DFT results

Crystal & System & Method & Remark & Ionization potential (IP) [eV] \\
\hline
Y$_2$Te$_2$Se & atomically thin sheet, two monolayers in the same orientation, tellurium above tellurium & PBE+D3(BJ) & - & 5.67 \\
ordered In$_{0.5}$Ga$_{0.5}$Se$_{0.5}$Te$_{0.5}$ & atomically thin sheet & PBE+D3(BJ) & doubtful & 5.42 \\
MoSe$_2$ & atomically thin sheet, untwisted bilayer, Se facing a hollow of the other layer & HSE06@PBE & doubtful & 5.25 \\
SnBiSbTe$_4$ & atomically thin sheet, bilayer, parallel stacking, Te above subsurface Te & rVV10 & doubtful & 5.07 \\
PbCl2 & sheet & r²SCAN & - & 7.67 \\
PbHgTe$_2$ & atomically thin sheet, double layer, interlayer rotation 180°, Te–Te eclipsed across the interface & r²SCAN+D3(BJ) & doubtful & 5.32 \\
MoS$_2$ & atomically thin sheet, untwisted bilayer, S facing a hollow of the other layer & HSE06 & doubtful & 5.76 \\
BiSbTe$_3$ & atomically thin sheet, bilayer, 180° twist, Te on top of Bi & LDA & doubtful & 5.14 \\
InS & atomically thin sheet, 2L, θ = 180°, S-over-hollow registry & r²SCAN & - & 6.34 \\
CrPCl & sheet, two layers, turned 180°, P over P & vdW-DF-C09 & doubtful & 6.32 \\
Bi$_2$Te$_3$ & atomically thin sheet, bilayer, parallel stacking, Te above subsurface Te & LDA & - & 5.18 \\
In2SeS & sheet, two layers, turned 180°, Se over a hollow & LDA & doubtful & 6.18 \\
MoSeTe & atomically thin sheet, untwisted bilayer, Te facing a hollow of the other layer & HSE06 & doubtful & 5.89 \\
SnSSe & sheet, two layers, turned 180°, Se over Se & PBE+D3(BJ) & doubtful & 6.35 \\
BiSbSeTe$_2$ & atomically thin sheet, two monolayers in the same orientation, tellurium above tellurium & PBEsol+D3 & doubtful & 4.81 \\
ordered In$_{0.5}$Ga$_{0.5}$S & atomically thin sheet & LDA & doubtful & 6.75 \\
ordered HfNI$_{0.5}$Br$_{0.5}$ & atomically thin sheet & r²SCAN+rVV10 & doubtful & 5.59 \\
SnS2 & sheet, two layers, parallel, S over a deeper S & PBE+D3(BJ) & - & 6.72 \\
BiSbSe$_2$Te & atomically thin sheet, double layer, interlayer rotation 180°, Se–Se eclipsed across the interface & PBEsol+D3(BJ) & - & 5.28 \\
WS$_2$ & atomically thin sheet, double layer, interlayer rotation 180°, S–S eclipsed across the interface & PBE+D3(BJ) & - & 5.47 \\
Tl$_2$O & atomically thin sheet, double layer, interlayer rotation 180°, Tl–Tl eclipsed across the interface & GGA-PBEsol & - & 4.65 \\
BiSbSe$_3$ & atomically thin sheet & PBE+D3(BJ) & doubtful & 5.67 \\
ordered In$_{0.5}$Ga$_{0.5}$Se & atomically thin sheet, bilayer, parallel stacking, Se over In & r²SCAN+D3(BJ) & doubtful & 6.05 \\
MgCl$_2$ & atomically thin sheet, bilayer, parallel stacking, Cl above subsurface Cl & PBE+D4 & - & 8.20 \\